DFT results

compound, symmetry, method, remark, energy of mixing from Lu2GaAlO6 and Sc2GaAlO6 in the R3 structure [meV/atom]
LuSc3Ga2Al2O12, No. 146, GGA-PBE, doubtful: the cell and its end members may not have kept one structure, 3.582